Calculations on an O atom (neighbours Ga at 1.80 Å (which has 4 O), Zn at 1.93 Å (4 O), In at 2.15 Å (4 O); 3.04 Å from the defect) at an O vacancy (charge +1; the missing O was bonded to 2 In, 1 Ga and 1 Zn; nearest metals In at 2.0 Å, Zn at 2.2 Å, Ga at 2.3 Å, In at 2.8 Å and Zn at 3.2 Å) in non-crystalline InGaZnO$_4$ with DFT (r2SCAN) (remark: a learned potential made the glass; it may ionize in a larger cell; this form is never the stable one in HSE06) yield an atomic s spin population ρ$_s$ in the PAW sphere of 0.008 electrons and a p spin population ρ$_p$ inside the atom's PAW sphere of 0.050 electrons.